First-principles data

Formula	Space group	System	Functional	Remark	Result
NiSi	Pnma, #62	fluorine trapped by the nickel vacancy, F next to 2 Si	PBEsol on rescaled r2SCAN geometries	not checked against measurements	vacancy trapping energy of interstitial fluorine neglecting zero-point energy (positive when trapping is favorable) 2.03 eV; E$_b$(F–vacancy) for interstitial F (positive = bound, incl. r²SCAN ZPE) 2.04 eV
Ru$_2$Al$_3$	I4/mmm, #139	fluorine trapped by the aluminum vacancy, the lowest of the inequivalent Al sites, F next to 4 Al and 1 Ru	PBEsol on rescaled r2SCAN geometries	not checked against measurements	vacancy trapping energy of interstitial fluorine neglecting zero-point energy (positive when trapping is favorable) 1.74 eV; E$_b$(F–vacancy) for interstitial F (positive = bound, incl. r²SCAN ZPE) 1.76 eV
CoAl	Pm$\bar{3}$m, #221	fluorine trapped by the aluminum vacancy, F next to 4 Al and 1 Co, one Co atom moved from its own site to a site of Al	r2SCAN	not checked against measurements; run without spin, though r2SCAN would give the crystal moments; run without spin, though it lies lower with spin	vacancy trapping energy of interstitial fluorine neglecting zero-point energy (positive when trapping is favorable) 2.58 eV; E$_{bind}$(F_i–vacancy) incl. ZPE (attraction positive) 2.62 eV
TaN	P$\bar{6}$2m, #189	fluorine trapped by the nitrogen vacancy, F next to 5 Ta	RPBE on rescaled r2SCAN geometries	not checked against measurements	vacancy trapping energy of interstitial fluorine neglecting zero-point energy (positive when trapping is favorable) 0.25 eV; E$_b$(F–vacancy) for interstitial F (positive = bound, incl. r²SCAN ZPE) 0.30 eV
TiSi	Pnma, #62	fluorine trapped by the silicon vacancy, F next to 3 Ti	PBEsol on rescaled r2SCAN geometries	not checked against measurements	vacancy trapping energy of interstitial fluorine neglecting zero-point energy (positive when trapping is favorable) 3.42 eV; E$_b$(F–vacancy) for interstitial F (positive = bound, incl. r²SCAN ZPE) 3.44 eV
Mo	Im$\bar{3}$m, #229	F bound to a monovacancy, F next to 5 Mo	r2SCAN+rVV10 on rescaled r2SCAN geometries	not checked against measurements	vacancy trapping energy of interstitial fluorine neglecting zero-point energy (positive when trapping is favorable) 3.56 eV; E$_b$(F–vacancy) for interstitial F (positive = bound, incl. r²SCAN ZPE) 3.60 eV
TiN	Fm-3m	F trapped at a vacancy of Ti, F next to 3 Ti and 4 N	r2SCAN	not checked against measurements	vacancy trapping energy of interstitial fluorine neglecting zero-point energy (positive when trapping is favorable) 1.94 eV; E$_{bind}$(F_i–vacancy) incl. ZPE (attraction positive) 1.96 eV